First-principles data

Within DFT-PBEsol, Hg3CdH4Br4 in P1, no. 1 (remark: doubtful: the cell and its end members may not have kept one structure) is found to have an energy of mixing ΔE_mix (reference states: HgHBr and CdHBr, both in space group P1) of -15.58 meV atom⁻¹.